First-principles data

C diffusion within the Σ5 symmetric tilt grain boundary with (210) boundary plane and [001] tilt axis in fcc Au by RPBE (remark: the same calculation in r2SCAN missed its lab check) → energy change on segregation from the lowest-energy site in bulk Au (negative if energetically favourable) -0.59 eV